First-principles data

WC predicts that Pt₂Ni₅Ga₂(001) surface in C2/m (11.0 Å film) has a density of electronic states g(E) within roughly 0.2 eV on either side of the Fermi level of 1.443 states/eV per atom. r2SCAN+D3(BJ)-ATM predicts that the (110) surface of RhPd5 in P4/mmm (5.8 Å film) (remark: doubtful) has a density of electronic states g(E) within roughly 0.2 eV on either side of the Fermi level of 2.016 states/eV per atom. HISS predicts that the (11-20) surface of Ta4SnC2As in P-6m2 (4.9 Å film) has a density of electronic states g(E) within roughly 0.2 eV on either side of the Fermi level of 0.363 states/eV per atom. optPBE-vdW predicts that Heusler Rh₂NiSn(110) surface (6.5 Å film) has a density of electronic states g(E) within roughly 0.2 eV on either side of the Fermi level of 1.078 states/eV per atom, a spin polarisation of the electronic states near the Fermi level of -48.52 % and a largest local spin magnetic moment μ_spin of 0.763 μB. LDA predicts that Nb₂Te in P4/nmm has a density of electronic states g(E) within roughly 0.2 eV on either side of the Fermi level of 0.763 states/eV per atom. HSE06 gives RhPtCu₂(112̄0) surface in R3m (8.0 Å film) (remark: doubtful) a density of electronic states g(E) within roughly 0.2 eV on either side of the Fermi level of 0.601 states/eV per atom. r2SCAN+SOC gives LaHf2Ir2 in I4/mmm a density of electronic states g(E) within roughly 0.2 eV on either side of the Fermi level of 0.853 states/eV per atom. PBEsol predicts that MgAu₃Zn₄(010) surface in C2/m (7.3 Å film) (remark: doubtful) has a density of electronic states g(E) within roughly 0.2 eV on either side of the Fermi level of 0.324 states/eV per atom. r2SCAN+rVV10 predicts that ZrAl₂Si(100) surface in I4/mmm (9.6 Å film) has a density of electronic states g(E) within roughly 0.2 eV on either side of the Fermi level of 0.354 states/eV per atom. HSE12s predicts that Hf₂ZrN₂(112̄0) surface in R3m (8.0 Å film) has a density of electronic states g(E) within roughly 0.2 eV on either side of the Fermi level of 0.470 states/eV per atom. r2SCAN predicts that YScPt₂(110) surface in Fm3̄m (9.5 Å film) has a density of electronic states g(E) within roughly 0.2 eV on either side of the Fermi level of 0.565 states/eV per atom. PBEsol predicts that TaMo₂(110) surface in P4/mmm (9.0 Å film) (remark: doubtful) has a density of electronic states g(E) within roughly 0.2 eV on either side of the Fermi level of 0.762 states/eV per atom. LDA predicts that the (101) surface of Mg3Ge2 in P43212 (9.9 Å film) has a density of electronic states g(E) within roughly 0.2 eV on either side of the Fermi level of 0.239 states/eV per atom. HSE06 predicts that Ti₃Co₂Cu₃(101̄0) surface in P6̄2m (11.2 Å film) has a density of electronic states g(E) within roughly 0.2 eV on either side of the Fermi level of 0.489 states/eV per atom. PBEsol predicts that a (10-10) film of Hf3RhPd2Al3 (about 12 Å thick (on the ordered crystal's own axes), with Pt for the outermost Pd) has a density of electronic states g(E) within roughly 0.2 eV on either side of the Fermi level of 0.714 states/eV per atom. PBEsol predicts that Co₂Cu₂Al in I4/mmm has a density of electronic states g(E) within roughly 0.2 eV on either side of the Fermi level of 1.034 states/eV per atom, a spin polarisation of the electronic states near the Fermi level of -59.12 %, a Hill-averaged shear modulus GH of 73.45 GPa, a Young's modulus E in the Hill approximation of 194.7 GPa, a single-crystal elastic constant C11 of 234.1 GPa and a single-crystal elastic constant C12 of 156.0 GPa. HSE06 gives Cu₃Sn(112̄0) surface in P6₃/mmc (11.0 Å film) a density of electronic states g(E) within roughly 0.2 eV on either side of the Fermi level of 0.308 states/eV per atom. r2SCAN gives BaRuPF in P4/nmm a density of electronic states g(E) within roughly 0.2 eV on either side of the Fermi level of 0.245 states/eV per atom. r2SCAN gives Sc₄PdAg₃(110) surface in P4/mmm (7.1 Å film) a density of electronic states g(E) within roughly 0.2 eV on either side of the Fermi level of 0.961 states/eV per atom. PBEsol gives TaNbCN(112̄0) surface in P3m1 (4.5 Å film) a density of electronic states g(E) within roughly 0.2 eV on either side of the Fermi level of 0.657 states/eV per atom. PBEsol gives Pt₂Pd₈Sn(001) surface in C2/m (17.8 Å film) a density of electronic states g(E) within roughly 0.2 eV on either side of the Fermi level of 1.375 states/eV per atom. r2SCAN+rVV10 predicts that the (110) surface of NbPd3Zn2 in P4/mmm (8.0 Å film) has a density of electronic states g(E) within roughly 0.2 eV on either side of the Fermi level of 0.530 states/eV per atom. HSE06 predicts that Zr₂AlN(112̄0) surface in R3̄m (6.4 Å film) has a density of electronic states g(E) within roughly 0.2 eV on either side of the Fermi level of 0.428 states/eV per atom. PBEsol gives CoPt₂Pd(112̄0) surface in R3̄m (8.1 Å film) a density of electronic states g(E) within roughly 0.2 eV on either side of the Fermi level of 1.339 states/eV per atom, a spin polarisation of the electronic states near the Fermi level of -28.21 % and a largest local spin magnetic moment μ_spin of 2.143 μB.